First-principles data

[HISS] Pt2ZnGa2, (100) slab, about 14 Å thick (on the ordered crystal's own axes), with Al for the outermost Ga: work function = 4.89 eV
[vdW-DF-cx] NiAs-type BaO (P63/mmc, hexagonal), Lu_Ba, 4.17% Lu: calculated widest gap near the Fermi level = 2.360 eV, calculated gap between filled and empty levels = 0.000 eV; vs measured: undoped BaO (Fm-3m): band gap = 4.2 eV (single crystal)
[hybrid DFT (HSE06)] tetragonal Ta2Pd9Te (P4/mmm, tetragonal), O_i⁰, 24-atom cell, from the pure elements (remark: doubtful: it includes the strain energy of another functional's geometry): formation energy = -0.66 eV
[BEEF-vdW] tetragonal TiTaSb (I4/mmm, tetragonal), (001) surface, 7.1 Å film: calculated band gap = 0.00 eV
[DFT (PBEsol)] cubic Ta3NbCo8Al4 (Pm-3m, cubic): energy of mixing from NbCo2Al and TaCo2Al in the Fm-3m structure = -0.200 meV/atom
[DFT (PBEsol)] tetragonal BaPt2As2 (I4/mmm, tetragonal), Ge_As, 1 in 10: density of states within about 0.4 eV of the Fermi level = 0.478 states/eV per atom
[PBEsol+D3(BJ)] trigonal CaZnO2 (P3121, trigonal), (10-10) surface, 11.0 Å film: ionization energy = 4.61 eV
[DFT (PBEsol)] monoclinic Sc4Hf3TiIr6 (Cm, monoclinic): density of states within about 0.4 eV of the Fermi level = 0.435 states/eV per atom, energy of mixing from Sc2Hf2Ir3 and Sc2Ti2Ir3 in the R-3m structure = 8.391 meV/atom
[TM] tetragonal KAgSe (P4/nmm, tetragonal): calculated band gap = 0.55 eV
[DFT (r2SCAN)] tetragonal Ba4SnF10 (I4/m, tetragonal), (100) surface, 9.6 Å film: calculated band gap = 3.37 eV
[DFT (PBEsol)] tetragonal SrFeB (P4/nmm, tetragonal): formation energy = -0.20 eV per atom
[SevenNet-0 (machine-learned potential)] monoclinic CaMg3Ge8O20 (Pm, monoclinic): formation energy = -1.98 eV per atom
[SG4] V2NAs (P63/mmc), Nb substituting for V, 1 in 16: density of states within about 0.4 eV of the Fermi level = 0.734 states/eV per atom
[DFT (r2SCAN)] monoclinic MgPbSn4Se6 (P2/m, monoclinic): lattice constant a = 7.374 Å, lattice constant b = 4.223 Å, lattice constant c = 10.30 Å
[r2SCAN+D4] trigonal Ga6NP5 (P3m1, trigonal), V_Ga⁰ (site 2 of 6), 48-atom cell, from the pure elements (remark: doubtful): formation energy = 4.37 eV
[r2SCAN+D3(BJ)-ATM] SrMgZnGa2 (I-4m2), (100) surface, 4.4 Å film (remark: doubtful): density of states within about 0.2 eV of the Fermi level = 0.402 states/eV per atom